DFT results

Calculations on a substitutional tin impurity at the hafnium site adjacent to a substitutional indium impurity at the hafnium site (SnHf–InHf) in monoclinic hafnium dioxide (P2₁/c) (charge 0, spin 1/2, about C1 symmetry, nucleus: Sn with 7 O at 2.03 to 2.44 Å, part of the defect, 5.22 Å from the atom with the most spin) with PBEsol on HSE06 geometries (remark: a lower, rearranged state exists) yield a site spin magnetisation (Voronoi-cell integration) of 0.000 electrons.
Calculations on a substitutional titanium impurity at the hafnium site adjacent to a substitutional aluminum impurity at the silicon site (TiHf–AlSi) in zircon-type hafnium orthosilicate (charge 0, spin 1/2, about Cs symmetry, nucleus: Si with 4 O at 1.61 to 1.64 Å, 3.88 Å from the atom with the most spin) with PBEsol on HSE06 geometries yield a site spin magnetisation (Voronoi-cell integration) of 0.000 electrons.
With r2SCAN on HSE06 geometries, we obtain for a substitutional magnesium impurity at the silicon site adjacent to a substitutional magnesium impurity at the silicon site (MgSi–MgSi) in 4H-silicon carbide (4H polytype, charge 0, spin 2, on the hexagonal site of Si and the quasi-cubic site of Si, about C1 symmetry, nucleus: C with 3 Si at 1.82 to 1.84 Å and 1 Mg at 2.08 Å, 3.21 Å from the atom with the most spin) (remark: a state with opposed spins is lower; the ground state is unsure) a site spin magnetisation (Voronoi-cell integration) of 0.195 electrons.
With DD-PBE0 on HSE06 geometries, we obtain for the silver interstitial (Agᵢ) in β-silicon nitride (P6₃/m) (charge -2, spin 1/2, about Cs symmetry, nucleus: Ag with 6 N at 2.55 to 2.89 Å and 5 Si at 2.63 to 2.92 Å, part of the defect, 2.7 Å from the atom with the most spin) (remark: this charge is never the stable one) a site spin magnetisation (Voronoi-cell integration) of 0.152 electrons.
With HSE06, we obtain for a substitutional fluorine impurity at the oxygen site adjacent to a substitutional fluorine impurity at the oxygen site (FO–FO) in rock-salt magnesia (charge +1, spin 1/2, about D2h symmetry, nucleus: F with 4 Mg at 2.03 to 2.19 Å, part of the defect, 2.4 Å from the atom with the most spin, mean of 2 alike) (remark: this charge is never the stable one) a site spin magnetisation (Voronoi-cell integration) of 0.097 electrons, a Ns↑ − Ns↓ in the atom's PAW sphere of 0.015 electrons and a p-projected spin magnetization within the atom's PAW sphere of 0.014 electrons.
Calculations on the rhenium interstitial (Reᵢ) in diamond cubic silicon (Fd-3m) (charge 0, spin 1/2, about D2 symmetry, nucleus: Si with 4 Si at 2.35 to 2.39 Å and 1 Re at 2.72 Å, 2.72 Å from the atom with the most spin, mean of 2 alike, the higher in axial coupling's size of 2 such) with HSE06 yield a site spin magnetisation (Voronoi-cell integration) of 0.007 electrons, a Ns↑ − Ns↓ in the atom's PAW sphere of -0.003 electrons, a p-projected spin magnetization within the atom's PAW sphere of -0.010 electrons and a d-projected spin magnetization within the atom's PAW sphere of 0.007 electrons.
Calculations on an aluminum vacancy adjacent to a substitutional hafnium impurity at the aluminum site (VAl–HfAl) in theta-aluminium oxide (charge 0, spin 1, on the Al site with 4 O at a mean 1.77 Å and the Al site with 4 O at a mean 1.77 Å, about Cs symmetry, nucleus: Hf with 6 O at 1.83 to 2.28 Å, part of the defect, 3.36 Å from the atom with the most spin) with DD-PBE0 on HSE06 geometries (remark: the ground state is unsure) yield a site spin magnetisation (Voronoi-cell integration) of 0.000 electrons.
With r2SCAN on HSE06 geometries, we obtain for a substitutional yttrium impurity at the zirconium site adjacent to a substitutional tantalum impurity at the hafnium site (YZr–TaHf) in HfZrO₄ (HZO) (Pc) (polar orthorhombic phase, Hf and Zr in alternate (001) planes, charge -1, spin 1/2, about C1 symmetry, nucleus: Hf with 7 O at 2.05 to 2.28 Å, 3.79 Å from the atom with the most spin) a site spin magnetisation (Voronoi-cell integration) of 0.004 electrons.
Calculations on a substitutional silicon impurity at the gallium site adjacent to a substitutional nitrogen impurity at the phosphorus site (SiGa–NP) in 3C-gallium(III) phosphide (charge 0, spin 1/2, about Cs symmetry, nucleus: Ga with 1 N at 2.12 Å and 3 P at 2.39 to 2.41 Å, 3.29 Å from the atom with the most spin) with r2SCAN on HSE06 geometries (remark: probably depends on the cell's size) yield a site spin magnetisation (Voronoi-cell integration) of 0.050 electrons.
Calculations on a substitutional silicon impurity at the arsenic site adjacent to a substitutional silicon impurity at the arsenic site (SiAs–SiAs) in cubic gallium(III) arsenide (charge -1, spin 1/2, about C2v symmetry, nucleus: Si with 4 Ga at 2.38 to 2.44 Å, part of the defect and with the most spin, mean of 2 alike) with HSE06 (remark: probably depends on the cell's size) yield a site spin magnetisation (Voronoi-cell integration) of 0.147 electrons, a Ns↑ − Ns↓ in the atom's PAW sphere of 0.002 electrons, a p-projected spin magnetization within the atom's PAW sphere of 0.064 electrons and a d-projected spin magnetization within the atom's PAW sphere of 0.002 electrons.
Calculations on a substitutional sulfur atom adjacent to a substitutional magnesium atom (SC–MgC) in diamond (carbon) (charge -1, spin 1/2, about Cs symmetry, nucleus: S with 3 C at 1.71 to 1.84 Å and 1 Mg at 2.12 Å, part of the defect and with the most spin) with r2SCAN on HSE06 geometries (remark: this charge is never the stable one; probably depends on the cell's size) yield a site spin magnetisation (Voronoi-cell integration) of 0.214 electrons.
With HSE06, we obtain for a substitutional niobium impurity at the zirconium site adjacent to a substitutional chlorine impurity at the oxygen site (NbZr–ClO) in m-zirconium oxide (charge 0, spin 1, on the O site with 3 Zr at a mean 2.09 Å, about C1 symmetry, nucleus: Nb with 6 O at 2.11 to 2.24 Å and 1 Cl at 2.36 Å, part of the defect and with the most spin) a site spin magnetisation (Voronoi-cell integration) of 1.437 electrons, a Ns↑ − Ns↓ in the atom's PAW sphere of 0.010 electrons, a p-projected spin magnetization within the atom's PAW sphere of 0.013 electrons and a d-projected spin magnetization within the atom's PAW sphere of 1.369 electrons.
Calculations on a substitutional manganese impurity at the silicon site (MnSi) in zinc-blende GeSi (F-43m) (an ordered alloy, charge -2, spin 5/2, about Td symmetry, nucleus: Ge with 3 Si at 2.37 Å and 1 Mn at 2.46 Å, 2.46 Å from the atom with the most spin, mean of 4 alike) with r2SCAN on HSE06 geometries (remark: a mean over unlike nuclei or directions) yield a site spin magnetisation (Voronoi-cell integration) of 0.022 electrons.
With DD-PBE0 on HSE06 geometries, we obtain for a substitutional scandium impurity at the gallium site adjacent to a substitutional iron impurity at the gallium site (ScGa–FeGa) in wurtzite gallium(III) nitride (charge 0, spin 5/2, about C1 symmetry, nucleus: Sc with 4 N at 2.05 to 2.07 Å, part of the defect, 3.21 Å from the atom with the most spin) a site spin magnetisation (Voronoi-cell integration) of 0.025 electrons.
With r2SCAN on HSE06 geometries, we obtain for a substitutional magnesium atom (MgGe) in diamond-cubic germanium (at the measured lattice, charge -1, spin 1/2, about Cs symmetry, nucleus: Ge with 4 Ge at 2.42 to 2.46 Å, 2.42 Å from the atom with the most spin, mean of 2 alike) (remark: not fully relaxed; probably depends on the cell's size; sensitive to the k-mesh) a site spin magnetisation (Voronoi-cell integration) of 0.019 electrons.
Calculations on Hf on Si's site next to N on O's site in α-quartz SiO2 (P3221) (charge +2, spin 1/2, about C1 symmetry, nucleus: Si with 3 O at 1.58 to 1.70 Å and 1 N at 1.80 Å, 1.8 Å from the atom with the most spin) with HSE06 yield a site spin magnetisation (Voronoi-cell integration) of 0.011 electrons, a Ns↑ − Ns↓ in the atom's PAW sphere of -0.002 electrons, a p-projected spin magnetization within the atom's PAW sphere of -0.003 electrons and a d-projected spin magnetization within the atom's PAW sphere of 0.005 electrons.
Calculations on a substitutional nickel impurity at the titanium site (NiTi) in rutile titania (P4₂/mnm) (charge -2, spin 1, about D2h symmetry, nucleus: Ti with 6 O at 1.87 to 2.01 Å, 2.9 Å from the atom with the most spin, mean of 2 alike) with DD-PBE0 on HSE06 geometries yield a site spin magnetisation (Voronoi-cell integration) of 0.001 electrons.
Calculations on W on In's site in InGaZnO4 (P2/m) (Ga and Zn ordered in rows, charge +1, spin 1, on the In site with 6 O at a mean 2.19 Å, about C2h symmetry, nucleus: W with 6 O at 2.02 to 2.13 Å, part of the defect and with the most spin) with r2SCAN on HSE06 geometries (remark: sensitive to the k-mesh) yield a site spin magnetisation (Voronoi-cell integration) of 1.490 electrons.
With r2SCAN on HSE06 geometries, we obtain for a substitutional zinc impurity at the tin site adjacent to a substitutional aluminum impurity at the tin site (ZnSn–AlSn) in tetragonal rutile stannic oxide (charge -2, spin 1/2, about Cs symmetry, nucleus: Sn with 6 O at 2.02 to 2.09 Å, 4.8 Å from the atom with the most spin) a site spin magnetisation (Voronoi-cell integration) of -0.001 electrons.
Calculations on a substitutional yttrium impurity at the lanthanum site (YLa) in A-lanthanum(III) oxide (charge -1, spin 1/2, about Cs symmetry, nucleus: La with 7 O at 2.35 to 2.83 Å, 3.83 Å from the atom with the most spin, mean of 2 alike) with PBEsol on HSE06 geometries (remark: the defect's images may have set the spin's place) yield a site spin magnetisation (Voronoi-cell integration) of 0.068 electrons.
With PBEsol on HSE06 geometries, we obtain for Ca on Y's site next to N on O's site in cubic Y2O3 (Ia-3) (charge +2, spin 1, on the Y site with 6 O at a mean 2.28 Å, about C1 symmetry, nucleus: Y with 6 O at 2.16 to 2.63 Å, 3.4 Å from the atom with the most spin) a site spin magnetisation (Voronoi-cell integration) of 0.008 electrons.
With r2SCAN on HSE06 geometries, we obtain for a substitutional sulfur impurity at the nitrogen site adjacent to a substitutional magnesium impurity at the aluminum site (SN–MgAl) in w-aluminum nitride (charge +1, spin 1/2, about Cs symmetry, nucleus: Al with 4 N at 1.87 to 1.90 Å, 1.9 Å from the atom with the most spin, mean of 2 alike) a site spin magnetisation (Voronoi-cell integration) of -0.005 electrons.